La₂PtCuAu (P2₁/m) by r²SCAN → La 5d partial density of states at the Fermi level per eV per La atom 0.96, La 4f partial density of states at the Fermi level per eV per La atom 0.095, Pt 5d partial density of states at the Fermi level per eV per Pt atom 0.12, Cu 3d partial density of states at the Fermi level per eV per Cu atom 0.088, Au 5d partial density of states at the Fermi level per eV per Au atom 0.059